SrLa<sub>2</sub>Co<sub>3</sub>O<sub>9</sub> (#1) was studied in r2SCAN+U, where its average Sr Bader charge equals 1.63 e, its average La Bader charge equals 2.17 e, its average Co Bader charge equals 1.67 e and its average O Bader charge equals -1.22 e.
Within r²SCAN, SrPd2Al8 (C2/m) is found to have a reflectivity (450 nm) of 58 %, a reflectivity (550 nm) of 56 %, a reflectivity (633 nm) of 59 % and a reflectivity (650 nm) of 60 %.
Fr<sub>2</sub>TiAs<sub>2</sub> (#72) was studied in r2SCAN+rVV10, where its formation enthalpy equals -0.78 eV per atom.
Within r²SCAN, CsH<sub>2</sub>PO<sub>4</sub> (#4) is found to have a formation enthalpy of -1.96 eV per atom. In experiments on CsH2PO4 (P21/m), the formation enthalpy is -374 kcal/mol, or -2.027 eV/atom (298 K).
Cr<sub>2</sub>CoPt<sub>8</sub> (#12) was studied in r²SCAN, where its per-atom electron population of the occupied Cr(3d) states equals 4.9, its occupied Cr 3d band center relative to the Fermi level equals -2.25 eV, its per-atom electron population of the occupied Co(3d) states equals 7.5, its occupied Co 3d band center relative to the Fermi level equals -2.83 eV, its per-atom electron population of the occupied Pt(5d) states equals 9.0 and its occupied Pt 5d band center relative to the Fermi level equals -3.64 eV.
Ni2Zn13 (P-1) was studied in r²SCAN, where its mean Ni Bader volume equals 13.5 Å³ and its mean Zn Bader volume equals 13.8 Å³.
Hf<sub>5</sub>Mn<sub>4</sub>In (#123) was studied in r²SCAN, where its C<sub>11</sub> equals 225 GPa, its C<sub>12</sub> equals 55.1 GPa, its C<sub>13</sub> equals 88.3 GPa, its C<sub>33</sub> equals 157 GPa, its C<sub>44</sub> equals 63.0 GPa and its C<sub>66</sub> equals 52.0 GPa.
Within r²SCAN, GdLu<sub>3</sub>S<sub>6</sub> (#11) is found to have a local magnetic moment on Gd of 6.99 μ_B.
Within r²SCAN, Y<sub>2</sub>Pd<sub>2</sub>Sn (#15) is found to have an Im ε<sub>inter</sub> at ħω = 0.5 eV of 57, an Im ε<sub>inter</sub> at ħω = 0.75 eV of 44, an Im ε<sub>inter</sub> at ħω = 1 eV of 44, an Im ε<sub>inter</sub> at ħω = 1.25 eV of 36, an Im ε<sub>inter</sub> at ħω = 1.5 eV of 24 and an Im ε<sub>inter</sub> at ħω = 2 eV of 17.
Within r²SCAN, Sc<sub>4</sub>Co<sub>3</sub>Ga<sub>16</sub> (#123) is found to have an EFG V<sub>zz</sub> (Sc) of 1.05 ×10²¹ V/m², an EFG asymmetry parameter η at the Sc site of 0.63, an absolute value of eQV_zz/h at the scandium nucleus of 5.58 MHz and a highest Sc NQR frequency of 1.15 MHz.
Na<sub>2</sub>U<sub>2</sub>ZrS<sub>6</sub> (#12) was studied in r²SCAN, where its mean Na Bader volume equals 9.6 Å³, its mean U Bader volume equals 20.7 Å³, its mean Zr Bader volume equals 13.3 Å³ and its mean S Bader volume equals 32.5 Å³.
Within r2SCAN+rVV10, Ca4AsS2Br (I4/mmm) is found to have a formation enthalpy of -2.11 eV per atom.